HSE06 on r²SCAN geometries gives Si_P-doped InAlP2 (P-4m2) at 6.25% site fraction, 1.4×10²¹ Si/cm³ (ordered alloy, periodic array of neutral dopants, at the undoped r2SCAN lattice, no spin-orbit coupling) (remark: not checked against measurements; its carriers are neither clearly free nor bound; the valence band edge is ill-defined) a shift on doping of the lowest level into which the valence band edge splits (minority spin) of -0.311 eV, a spectral weight of the lowest level into which the valence band edge splits (minority spin) of 21 %, a shift on doping of the second-lowest level into which the valence band edge splits (minority spin) of 0.228 eV, a spectral weight of the second-lowest level into which the valence band edge splits (minority spin) of 43 %, a shift on doping of the third-lowest level into which the valence band edge splits (minority spin) of 0.815 eV and a spectral weight of the third-lowest level into which the valence band edge splits (minority spin) of 28 %.
TASK on r²SCAN geometries predicts that Si3Ge (space group P-4m2) in which V replaces 6.25% of the Ge atoms (7.5×10²⁰ cm⁻³) (ordered alloy, periodic array of neutral dopants, at the undoped r2SCAN lattice, no spin-orbit coupling) (remark: not checked against measurements; the valence band edge is ill-defined) has a shift on doping of the lowest level into which the valence band edge splits (majority spin) of -0.259 eV, a spectral weight of the lowest level into which the valence band edge splits (majority spin) of 77 %, a shift on doping of the second-lowest level into which the valence band edge splits (majority spin) of 1.242 eV and a spectral weight of the second-lowest level into which the valence band edge splits (majority spin) of 17 %.
HSE06 on r²SCAN geometries predicts that SiGe (F-43m) with O on 6.25% of the Ge sites (1.5×10²¹ cm⁻³) (ordered alloy, periodic array of neutral dopants, at the undoped r2SCAN lattice, site symmetry mm2, no spin-orbit coupling) (remark: not checked against measurements; the host is distorted throughout the cell; the valence band edge is ill-defined) has a shift on doping of the lowest level into which the valence band edge splits of -0.388 eV, a spectral weight of the lowest level into which the valence band edge splits of 40 %, a shift on doping of the second-lowest level into which the valence band edge splits of 0.151 eV, a spectral weight of the second-lowest level into which the valence band edge splits of 28 %, a shift on doping of the third-lowest level into which the valence band edge splits of 1.231 eV and a spectral weight of the third-lowest level into which the valence band edge splits of 14 %.
TASK on r²SCAN geometries predicts that GaP (F-43m) with Ge on 6.25% of the P sites (1.5×10²¹ cm⁻³) (periodic array of neutral dopants, at the undoped r2SCAN lattice, no spin-orbit coupling) (remark: not checked against measurements) has a shift on doping of the lowest level into which the valence band edge splits of -0.765 eV, a spectral weight of the lowest level into which the valence band edge splits of 14 %, a shift on doping of the second-lowest level into which the valence band edge splits of 0.344 eV and a spectral weight of the second-lowest level into which the valence band edge splits of 85 %.
TASK on r²SCAN geometries predicts that anatase TiO2 (I41/amd) with Si on 3.12% of the Ti sites (9.1×10²⁰ cm⁻³) (periodic array of neutral dopants, at the undoped r2SCAN lattice, no spin-orbit coupling) (remark: not checked against measurements) has a shift on doping of the lowest level into which the valence band edge splits of -0.049 eV, a spectral weight of the lowest level into which the valence band edge splits of 49 %, a shift on doping of the second-lowest level into which the valence band edge splits of 0.121 eV and a spectral weight of the second-lowest level into which the valence band edge splits of 45 %.
TASK on r²SCAN geometries predicts that MgZnO2 (Pmc2₁) containing 6.6×10²⁰ cm⁻³ Ge dopants on Zn sites (Ge occupancy of 3.12% of the Zn sites) (ordered alloy, periodic array of neutral dopants, at the undoped r2SCAN lattice, site symmetry m, no spin-orbit coupling) (remark: not checked against measurements; another form is close in energy, and other methods may prefer it) has a shift on doping of the lowest level into which the valence band edge splits of -0.230 eV, a spectral weight of the lowest level into which the valence band edge splits of 13 %, a shift on doping of the second-lowest level into which the valence band edge splits of -0.032 eV, a spectral weight of the second-lowest level into which the valence band edge splits of 45 %, a shift on doping of the third-lowest level into which the valence band edge splits of 0.151 eV and a spectral weight of the third-lowest level into which the valence band edge splits of 30 %.
DFT (r2SCAN) gives 4H-SiC (P63mc) doped with lead to 3.0×10²¹ cm⁻³ (6.25% of the carbon sites) (periodic array of neutral dopants, site beside 4 Si (hexagonal), at the undoped r2SCAN lattice, site symmetry 3m, no spin-orbit coupling) (remark: not checked against measurements; the structure may be peculiar to so small a cell; another form is close in energy, and other methods may prefer it; the doped cell is a semimetal) a shift on doping of the lowest level into which the valence band edge splits of -0.346 eV, a spectral weight of the lowest level into which the valence band edge splits of 70 %, a shift on doping of the second-lowest level into which the valence band edge splits of 3.273 eV and a spectral weight of the second-lowest level into which the valence band edge splits of 12 %.
TASK on r²SCAN+rVV10 geometries predicts that silicon-doped 2H-MoS2 (P63/mmc) at a doping level of 7.7×10²⁰ atoms/cm³ (2.08% S-site substitution) (bulk layered crystal, periodic array of neutral dopants, at the undoped r2SCAN+rVV10 lattice, no spin-orbit coupling) (remark: not checked against measurements; the valence band edge is ill-defined) has a shift on doping of the lowest level into which the valence band edge splits of -0.197 eV, a spectral weight of the lowest level into which the valence band edge splits of 55 %, a shift on doping of the second-lowest level into which the valence band edge splits of 0.432 eV and a spectral weight of the second-lowest level into which the valence band edge splits of 42 %.